DFT results

Crystal; Case; Functional; Remark; Result
bilayer of MoSiGeN4 (N-Si-N-Mo-N-Ge-N from the bottom) on MoSi2N4 sliding from AbBcBbA BcCaCcB to AbBcBbA CaAbAaC stacking; site order bottom to top, uppercase = anion, coherently strained layers; DFT-LDA; not checked against measurements; "in-plane lattice constant 2.902 Å; change in electrostatic potential difference across the slab (vacuum above minus vacuum below) -300.1 mV; switchable 2D sheet polarization (half the size of the change in dipole per area normal to the plane) 1.328 pC/m; sliding barrier (out of AbBcBbA BcCaCcB stacking) 10.60 meV per unit cell; sliding barrier per area (out of AbBcBbA BcCaCcB stacking) 1.453 meV/Å²; sliding barrier (out of AbBcBbA CaAbAaC stacking) 10.58 meV per unit cell"
antiparallel bilayer of CdI₂-type CaBr₂ sliding from AbC AcB to AbC BaC stacking; atomic planes listed from the bottom, A/B/C for anions and a/b/c for cations; r²SCAN+rVV10; -; in-plane lattice parameter a constrained to the monolayer value 4.223 Å
HfSSe (S-Hf-Se from the bottom) on SnS₂ bilayer as its top layer slides from the AbC AbC into the AbC BcA stacking; site order bottom to top, uppercase = anion, coherently strained layers; r²SCAN+rVV10; not checked against measurements; "in-plane lattice constant 3.671 Å; SnS₂ layer biaxial strain 0.43 %; biaxial strain, HfSSe layer with S-Hf-Se ordering from the bottom -0.43 %; magnitude of the electrostatic potential step across a lone HfSSe layer on this lattice 0.047 V; change in electrostatic potential difference across the slab (vacuum above minus vacuum below) 14.9 mV; switchable 2D sheet polarization (half the size of the change in dipole per area normal to the plane) 0.066 pC/m"
6-layer stack of BN in Ab Bc Ca Bc Ab Bc stacking; atomic planes listed from the bottom, A/B/C for anions and a/b/c for cations; DFT-LDA; not checked against measurements; "in-plane lattice parameter a constrained to the monolayer value 2.489 Å; electrostatic potential step Δφ across the slab (vacuum above minus below) 151.1 mV; out-of-plane 2D polarization (positive upward) 1.338 pC/m"